Simulation summary

When copper replacing aluminum in zinc blende AlP is calculated with the study of a defect (r²SCAN, against HSE06's band edges, with one trapped carrier's self-interaction removed), the defect formation enthalpy at mid-gap E_F under the growth conditions most favourable to the defect is 1.62 eV.